Computed values

Task: estimate the r2SCAN-D4//ωB97X-D3(BJ) result for the gas-phase ion-pair formation e⁻ + SnMeCl3 → SnCl3⁻ + CH3⁺ + e⁻ (remark: not checked against measurements).
Answer: thermochemical threshold E_th(0 K) 8.78 eV

Task: estimate the ωB97M-V//ωB97X-D3(BJ) result for the dipolar dissociation (DD) channel e⁻ + SiCl2Br2 → Cl⁻ + [SiClBr2]⁺ + e⁻ (gas phase) (remark: not checked against measurements).
Answer: thermochemical threshold E_th(0 K) 8.64 eV

Task: estimate the B2GP-PLYP-D3(BJ)//ωB97X-D3(BJ) result for the gas-phase dissociative electron attachment e⁻ + AlCl2(hfac) → AlCl2⁻ + hfac (hfac: hexafluoroacetylacetonato) (remark: not checked against measurements).
Answer: thermochemical threshold E_th(0 K) 3.83 eV

Task: estimate the B2GP-PLYP-D3(BJ)//ωB97X-D3(BJ) result for the gas-phase dissociative ionization e⁻ + i-C3F7CN → i-C3F7 + CN⁺ + 2 e⁻ (parent molecule: heptafluoroisobutyronitrile) (remark: this method's mean absolute error is over its lab check's limit).
Answer: thermochemical threshold E_th(0 K) 18.80 eV

Task: estimate the PBE0-D3(BJ)//ωB97X-D3(BJ) result for the gas-phase dissociative electron attachment e⁻ + Mo(EtCp)2H2 → Mo(EtCp)2H⁻ + H (remark: not checked against measurements).
Answer: thermochemical threshold E_th(0 K) 2.09 eV

Task: estimate the CCSD(T)//ωB97X-D3(BJ) result for the electron-induced fragmentation of gas-phase CBr into Br⁺, a neutral carbon atom and 2 outgoing electrons (remark: not checked against measurements).
Answer: thermochemical threshold E_th(0 K) 14.99 eV

Task: estimate the r2SCAN-D4//ωB97X-D3(BJ) result for the gas-phase dissociative electron attachment e⁻ + Hf(MeCp)2Me → Hf(MeCp)2 + CH3⁻ (remark: not checked against measurements; a ground state's spin is unsure).
Answer: thermochemical threshold E_th(0 K) 3.19 eV

Task: estimate the r2SCAN-D4//ωB97X-D3(BJ) result for the gas-phase dissociative electron attachment e⁻ + OsMe2 → OsMe⁻ + CH3 (remark: not checked against measurements; a ground state's spin is unsure).
Answer: thermochemical threshold E_th(0 K) 1.63 eV

Task: estimate the B2GP-PLYP-D3(BJ)//ωB97X-D3(BJ) result for the reaction Mo(CO)4(PH3)(g) + e⁻ → Mo(CO)3(PH3)⁻(g) + CO(g) (remark: not checked against measurements).
Answer: thermochemical threshold E_th(0 K) 0.46 eV

Task: estimate the r2SCAN-D4//ωB97X-D3(BJ) result for dissociative electron capture by gaseous SiF2ClBr to give SiF2Cl + Br⁻ (remark: not checked against measurements).
Answer: thermochemical threshold E_th(0 K) 0.74 eV

Q: What does ωB97M-V//ωB97X-D3(BJ) give for the dipolar dissociation (DD) channel e⁻ + ReO2(OH) → O⁻ + [ReO(OH)]⁺ + e⁻ (gas phase) (remark: not checked against measurements)?
A: The thermochemical threshold E_th(0 K) is 13.84 eV.

Q: What does ωB97M-V//ωB97X-D3(BJ) give for the gas-phase dissociative electron attachment e⁻ + BMe2Br → BMeBr + CH3⁻ (remark: not checked against measurements)?
A: The thermochemical threshold E_th(0 K) is 4.50 eV.

Task: estimate the B2GP-PLYP-D3(BJ)//ωB97X-D3(BJ) result for the dipolar dissociation (DD) channel e⁻ + IrCl2(OH) → Cl⁻ + [IrCl(OH)]⁺ + e⁻ (gas phase) (remark: not checked against measurements; a ground state's spin is unsure).
Answer: thermochemical threshold E_th(0 K) 8.65 eV

Task: estimate the ωB97M-V//ωB97X-D3(BJ) result for the gas-phase dissociative ionization e⁻ + ZnHMe → ZnMe + H⁺ + 2 e⁻ (remark: not checked against measurements).
Answer: thermochemical threshold E_th(0 K) 16.86 eV

Q: What does PBE0-D3(BJ)//ωB97X-D3(BJ) give for ion-pair production in the gas phase (e + AlH2(AsH3) → AsH3⁺ + AlH2⁻ + e) (remark: not checked against measurements)?
A: The thermochemical threshold E_th(0 K) is 9.23 eV.

Task: estimate the CCSD(T)//ωB97X-D3(BJ) result for the gas-phase electron-impact dissociative ionization e + InH(OH)2 → InH(OH)⁺ + OH + 2e (remark: not checked against measurements).
Answer: thermochemical threshold E_th(0 K) 10.93 eV

Task: estimate the B2GP-PLYP-D3(BJ)//ωB97X-D3(BJ) result for the dipolar dissociation (DD) channel e⁻ + SI2 → I⁻ + [SI]⁺ + e⁻ (gas phase) (remark: not checked against measurements).
Answer: thermochemical threshold E_th(0 K) 7.57 eV

Task: estimate the ωB97M-V//ωB97X-D3(BJ) result for the dissociative attachment process e + N2H → N + NH⁻ in the gas phase (parent molecule: diazenyl radical) (remark: not checked against measurements; the neutral has a lower form).
Answer: thermochemical threshold E_th(0 K) 5.75 eV

Task: estimate the PBE0-D3(BJ)//ωB97X-D3(BJ) result for dissociative electron capture by gaseous TaCl2Br2 to give TaCl2Br + Br⁻ (remark: not checked against measurements; a ground state's spin is unsure).
Answer: thermochemical threshold E_th(0 K) 0.56 eV

Q: What does CCSD(T)//ωB97X-D3(BJ) give for the reaction Ir(CO)2(NO)(g) + e⁻ → Ir(CO)2⁻(g) + NO(g) (remark: not checked against measurements; some of this molecule's thresholds have a large triples correction)?
A: The thermochemical threshold E_th(0 K) is -0.05 eV.

Q: What does PBE0-D3(BJ)//ωB97X-D3(BJ) give for the gas-phase dissociative electron attachment e⁻ + InMe2(OAc) → InMe2 + OAc⁻ (remark: not checked against measurements)?
A: The thermochemical threshold E_th(0 K) is 1.32 eV.

Q: What does PBE0-D3(BJ)//ωB97X-D3(BJ) give for the gas-phase ion-pair formation e⁻ + Ti(NH2)2(NMe2)2 → Ti(NH2)(NMe2)2⁺ + NH2⁻ + e⁻ (remark: not checked against measurements)?
A: The thermochemical threshold E_th(0 K) is 8.91 eV.

Task: estimate the PBE0-D3(BJ)//ωB97X-D3(BJ) result for ion-pair production in the gas phase (e + Mn(OH)(CO)3 → CO⁺ + Mn(OH)(CO)2⁻ + e) (remark: not checked against measurements; the double hybrid and the other functionals disagree; a ground state's spin is unsure).
Answer: thermochemical threshold E_th(0 K) 13.71 eV

Task: estimate the B2GP-PLYP-D3(BJ)//ωB97X-D3(BJ) result for dissociative electron capture by gaseous PO2I to give PO2 + I⁻ (remark: not checked against measurements).
Answer: thermochemical threshold E_th(0 K) -0.77 eV